B2 C1 Rh2 Tb1 (I4/mmm) was studied in PET-OMat-S (machine-learned potential), where its ΔE$_{f}$ equals -0.6 eV/atom.
Within HSE06, the neutral point defect V$_{\mathrm{Fe}}$ in Fe1 Ge2 Ru1 Sr1 (I-4m2) (25-atom cell) is found to have a density of states within about 0.4 eV of the Fermi energy of 0.319 states/eV per atom, a spin polarization around the Fermi energy of -5.13 %, a total magnetization of the cell of 10.07 μB and a highest spin moment of any atom of 3.035 μB.
Within HSE06+BSE, BaZrO$_{3}$ (barium zirconate) (I4/mcm) is found to have a refractive index at 589 nm including excitonic effects of 2.238.
Within HSE06, the neutral point defect V$_{\mathrm{Ga}}$ (next to 2 Cu and 3 Ga) in Cu1 Ga6 Sr1 (P4/mmm) (32-atom cell, from the pure elements) (remark: doubtful: it includes the strain energy of another functional's geometry) is found to have a formation enthalpy of 1.1 eV.
B3 C1 Mo4 Ta2 (Amm2) was studied in rSCAN, where its density of states within about 0.4 eV of the Fermi energy equals 0.503 states/eV per atom.
BaRh2Ga5 (C2/m) was studied in PBEsol, where its density of states within about 0.4 eV of the Fermi energy equals 0.457 states/eV per atom.
The point defect Pt$_{\mathrm{Cu}}$ in chalcopyrite-type CuPN$_{2}$ (1 in 8) was studied in N12 (remark: doubtful: it includes the strain energy of another functional's geometry), where its substitutional energy equals 2.8 eV.
Within r2SCAN, the point defect Mn$_{\mathrm{V}}$ in a sheet of Te4 V1 (1 in 4) is found to have an E$_{vac}$ − E$_{F}$ of 5.2 eV.
Within HSE06, the (110) surface of half-Heusler LiZnAs (F-43m) (16.6 Å film) is found to have a mean NN distance of 2.538 Å, an extent of the slab's atomic coordinates along the surface normal of 14.99 Å and a minimum nearest-neighbour distance of 2.452 Å.
Al1 In1 Sc1 Y1 (F-43m) was studied in r2SCAN+SOC, where its ΔE$_{f}$ equals -0.5 eV/atom.
Within HSE06, a (100) slab of Ag1 In1 Sr1 Zn2 (Imm2) (4.3 Å film) is found to have a computed energy gap of 0.0 eV.
Within PBEsol, HfTiBi (Pnma) is found to have a ΔE$_{f}$ of -0.2 eV/atom.
A neutral Mg-on-Au antisite in Mg2AuGaSe4 (I-42m) (32-atom cell, from the pure elements) was studied in PBEsol+D3, where its formation enthalpy equals -1.6 eV.
A (100) slab of Ruddlesden-Popper strontium orthotitanate (5.8 Å film) was studied in HSE06, where its computed lowest direct band-gap energy E$_{dir}$ equals 3.551 eV.
Within optB86b-vdW, the (11-20) surface of CuIrS2 (R-3m) (7.1 Å film) is found to have an ionization energy of 5.3 eV.
Within HSE06, a (101) slab of Ni3 Pt2 (I4/mmm) (7.9 Å film) is found to have a density of states within about 0.2 eV of the Fermi energy of 0.368 states/eV per atom, a spin polarization around the Fermi energy of -26.74 % and a highest spin moment of any atom of 1.218 μB.
Al5 Cu2 Ga1 Ir8 (Amm2) was studied in r2SCAN, where its volumetric mass density equals 14.58 g/cm^3, its mean NN distance equals 2.565 Å, its unit cell dimension a equals 5.971 Å, its b equals 5.970 Å, its c equals 11.95 Å and its average distance between Ga and its 8 nearest neighbours equals 2.586 Å.
Within LDA, a 2D sheet of As1 Se2 (C2) (1 layer) is found to have an ionization energy of 5.5 eV.
Within r2SCAN, Co5 Fe2 (C2/m) is found to have a magnetization M of 2.1 μB per atom.
Within optB86b-vdW, the neutral point defect V$_{\mathrm{O}}$ (next to 2 Ge) in Sr$_{2}$GeO$_{4}$ (strontium orthogermanate) (I4/mmm) (35-atom cell, from the pure elements) (remark: doubtful: it includes the strain energy of another functional's geometry) is found to have a formation enthalpy of 4.8 eV.
The (001) surface of Rh5In6 (Immm) (20.3 Å film) was studied in HSEsol, where its E$_{vac}$ − E$_{F}$ equals 4.6 eV.
Within LDA, a 2D sheet of CaHI (calcium hydride iodide) (P4/nmm) (2 layers) is found to have an ionization energy of 6.6 eV.
The neutral point defect V$_{\mathrm{O}}$ (4-fold site) in Cd1 O6 Sn1 W1 (P4$_{2}$nm) (36-atom cell, from the pure elements) was studied in optPBE-vdW, where its formation enthalpy equals 3.6 eV.
Within HSE06, the neutral point defect H$_{\mathrm{i}}$ in Ba1 F6 V2 (P-31m) (27-atom cell, from the pure elements) (remark: not the ground state; doubtful: it includes the strain energy of another functional's geometry) is found to have a formation enthalpy of 1.8 eV.
Within HSE06, the point defect Zr$_{\mathrm{Cu}}$ in stannite CZTSe (1 in 10) is found to have a substitutional energy of 0.4 eV.
Within HSE06, the neutral point defect V$_{\mathrm{Pd}}$ (site 4 of 6) in Ga1 Pd9 Sn2 (I4mm) (24-atom cell, from the pure elements) (remark: doubtful: it includes the strain energy of another functional's geometry) is found to have a formation enthalpy of 1.2 eV.
Within PET-OMAD-S (machine-learned potential), Al1 Ga1 Mo4 W2 (Pmmm) is found to have a Voigt–Reuss–Hill shear modulus of 127.7 GPa, an aggregate Young's modulus Y (VRH) of 324.8 GPa, a highest zone-center phonon frequency of the computed cell of 348.7 cm⁻¹, an energy relative to the composition-weighted average of WMo$_{2}$Al and WMo$_{2}$Ga in their P42/mmc forms of -0.985 meV/atom, a ν$_{H}$ of 0.272 and a longitudinal sound velocity v$_{l}$ (polycrystalline) of 5.886 km s⁻¹.
The point defect Hg$_{\mathrm{In}}$ (site 1 of 2) in Al2 Ga1 In3 Sb6 (P2) (1 in 6) was studied in r2SCAN+D3(BJ)-ATM, where its substitutional energy equals 1.0 eV.
Within HSE06, the neutral point defect Mg$_{\mathrm{i}}$ in Cd2 Mg1 Se3 (Cm) (24-atom cell, from the pure elements) (remark: doubtful: it includes the strain energy of another functional's geometry) is found to have a formation enthalpy of 1.6 eV.
A (001) slab of BaTiO$_{3}$ (barium titanate) (P2$_{1}$/m) (18.9 Å film) was studied in vdW-DF2, where its ionization energy equals 5.6 eV.
Within HSE06, the neutral point defect H$_{\mathrm{i}}$ in As4 In5 N1 (I-4) (30-atom cell, from the pure elements) (remark: doubtful: it includes the strain energy of another functional's geometry) is found to have a formation enthalpy of 0.7 eV.
ordered Li$_{2}$Te$_{0.75}$S$_{0.25}$ (Pm-3m) was studied in r2SCAN, where its directionally averaged hole effective mass (harmonic mean) equals 0.526 m_0.